Calculated properties

PBE+SOC gives NbWMoSi6 (space group Fmm2) a near-Fermi-level density of states (DOS, window half-width ≈ 0.2 eV) of 0.291 states/eV per atom.
rSCAN predicts that CsTlCl3 (space group Fm-3m) (+1% uniaxial strain along [110]) has a ΔE vs. the undeformed cell of 0.080 meV atom⁻¹ and a uniaxial normal stress (compression negative) of 0.101 GPa.
r2SCAN meta-GGA gives MgAl3B8 (space group Pmmm) (+3.6% biaxial strain in the (001) plane) a calculated bandgap energy of 0.00 eV.
DFT (PBE) predicts that Fe8Co7Ni (space group P4/mmm) (at 9 GPa) has an average volume per atom of 11.0 Å3/atom.
DFT (PBE) gives tetragonal BaTiO3 (space group P4mm) (-1.5% uniaxial strain along [001]) a ΔE vs. the undeformed cell of 0.670 meV atom⁻¹ and a uniaxial normal stress (compression negative) of -0.895 GPa.
HSE06@PBE predicts that W4Se7Te (space group Cm) has a calculated bandgap energy of 1.22 eV.
r2SCAN meta-GGA predicts that Zr2Ti2Hf3Si5 (space group C2) has a heat of formation of -0.41 eV per atom.
r2SCAN meta-GGA gives Si5C3Ge2 (space group I-4m2) (-3% biaxial strain in the (001) plane) an ε⊥ (normal to the (001) plane) of 2.795 %.
DFT (PBEsol) predicts that TiV2NbSe8 (space group Cmm2) has a near-Fermi-level density of states (DOS, window half-width ≈ 0.4 eV) of 0.648 states/eV per atom and a DOS spin polarization near EF of 25.89 %.
DFT (PBEsol) predicts that Cu3Sn (space group P63/mmc) (-3% biaxial strain in the (0001) plane, other dimensions held) has a near-Fermi-level density of states (DOS, window half-width ≈ 0.2 eV) of 0.238 states/eV per atom.
DFT-LDA predicts that Al2SeS (space group P-6m2) has a C13 of 11.36 GPa, a C33 of 35.22 GPa and a C44 of 8.63 GPa.
DFT (PBE) gives NbMnCoIn (space group F-43m) (remark: doubtful: it includes the strain energy of another functional's geometry) a heat of formation of 0.11 eV per atom.